According to PBE, tetragonal CoPdSi2 (P4/mmm, #123) (remark: doubtful: it includes the strain energy of another functional's geometry) has a formation energy per atom of -0.3 eV atom⁻¹.
According to r2SCAN, monoclinic RePtS4 (P2/m, #10) (remark: doubtful: it includes the strain energy of another functional's geometry) has a formation energy per atom of -0.3 eV atom⁻¹.
At the PET-OMat-S (machine-learned potential) level, trigonal LiCuCl2 (P3m1, #156) shows a formation energy per atom of -1.3 eV atom⁻¹.
According to PET-OMAD-S (machine-learned potential), tetragonal TiHfCN (P4/mmm, #123) has a formation energy per atom of -1.5 eV atom⁻¹.
According to PET-OMat-S (machine-learned potential), monoclinic MgCd2ZnTe4 (Cm, #8) has a formation energy per atom of -0.6 eV atom⁻¹.
According to r2SCAN, cubic K3FeF6 (Fm-3m, #225) (remark: doubtful: it includes the strain energy of another functional's geometry) has a formation energy per atom of -2.9 eV atom⁻¹.
According to SevenNet-l3i5 (machine-learned potential), rhombohedral copper gallium oxide (CuGaO2) (R3m, #160) has a formation energy per atom of -1.0 eV atom⁻¹.
At the rVV10 level, SrCeCuO4 (I4mm) (remark: doubtful: it includes the strain energy of another functional's geometry) shows a formation energy per atom of -2.6 eV atom⁻¹.
At the LDA level, rhombohedral Pb3HgSe4 (R3m, #160) shows a formation energy per atom of -0.2 eV atom⁻¹.
According to r2SCAN, orthorhombic TiC3O8 (Cmmm, #65) has a formation energy per atom of -0.2 eV atom⁻¹.
According to r2SCAN, Cr3S4-type tricobalt tetraselenide (remark: doubtful: it includes the strain energy of another functional's geometry) has a formation energy per atom of -0.3 eV atom⁻¹. As measured, Co0.75Se (alloy, γ) has a formation enthalpy of -0.423 eV/atom (873 K result recalculated to 298 K with estimated heat capacity, isopiestic vapour pressure).
According to PET-OMAD-S (machine-learned potential), orthorhombic Ag5PS4Cl2 (Amm2, #38) has a formation energy per atom of -0.3 eV atom⁻¹.
According to PBE, tetragonal diindium pentatelluride (In2Te5) (I4/m, #87) has a formation energy per atom of -0.2 eV atom⁻¹. In experiments on In2Te5 (phase not stated), the formation enthalpy is -191.7 kJ/mol.
At the PBE+D3(BJ) level, rhombohedral CdSnPSb (R3m, #160) shows a formation energy per atom of 0.0 eV atom⁻¹.
According to LAK, orthorhombic TaVN2 (Pmm2, #25) has a formation energy per atom of -1.2 eV atom⁻¹.
According to LDA, orthorhombic SnGeSeTe (Pmn2_1, #31) (remark: doubtful: it includes the strain energy of another functional's geometry) has a formation energy per atom of -0.2 eV atom⁻¹.
At the PBE level, YGa2AlO6 (Cm) (remark: doubtful: it includes the strain energy of another functional's geometry) shows a formation energy per atom of -2.5 eV atom⁻¹.
According to PBE, tetragonal TaSbSe5 (I4mm, #107) has a formation energy per atom of 0.0 eV atom⁻¹.
At the PBEsol level, hexagonal Mg2PtCd (P6_3/mmc, #194) shows a formation energy per atom of -0.4 eV atom⁻¹.
According to PBEsol, corundum-type indium oxide (remark: doubtful: it includes the strain energy of another functional's geometry) has a formation energy per atom of -1.7 eV atom⁻¹. Experiment gives it a formation enthalpy of -925.92 kJ/mol (α, 298 K).
According to PW91, orthorhombic lanthanum tantalate (remark: doubtful: it includes the strain energy of another functional's geometry) has a formation energy per atom of -3.4 eV atom⁻¹.
According to r2SCAN, trigonal dititanium carbide (R-3m, #166) (remark: doubtful: it includes the strain energy of another functional's geometry) has a formation energy per atom of -0.8 eV atom⁻¹.
At the PBE level, rhombohedral Li4AuInSn2 (R-3m, #166) shows a formation energy per atom of -0.4 eV atom⁻¹.
At the PBE+D3(BJ) level, hexagonal WReS4 (P-6m2, #187) shows a formation energy per atom of -0.7 eV atom⁻¹.
At the PBE level, InAlAsP (Pmm2) (remark: doubtful: it includes the strain energy of another functional's geometry) shows a formation energy per atom of -0.4 eV atom⁻¹.
According to r2SCAN, monoclinic Zr3TiPt4Si4 (Pm, #6) has a formation energy per atom of -1.2 eV atom⁻¹.
According to PBEsol, HfZr2TiS8 (P-4m2) (remark: doubtful: it includes the strain energy of another functional's geometry) has a formation energy per atom of -1.3 eV atom⁻¹.
According to MACE-MPA-0 (machine-learned potential), tetragonal La4MnFe3Si4 (P-4m2, #115) has a formation energy per atom of -0.6 eV atom⁻¹.
At the PW91 level, 27R-silicon carbide (R3m, #160) (remark: doubtful: it includes the strain energy of another functional's geometry) shows a formation energy per atom of -0.2 eV atom⁻¹. Measurements on SiC (cubic, beta, F-43m) find a formation enthalpy of -65.3 kJ/mol (298.15 K).
According to LDA, trigonal WReS3Te (P3m1, #156) (remark: doubtful: it includes the strain energy of another functional's geometry) has a formation energy per atom of -0.4 eV atom⁻¹.
According to rev-vdW-DF2, hexagonal W2SSe3 (P-6m2, #187) has a formation energy per atom of -0.7 eV atom⁻¹.
According to SevenNet-0 (machine-learned potential), trigonal Cu3Mn3PSb2 (P3m1, #156) has a formation energy per atom of 0.1 eV atom⁻¹.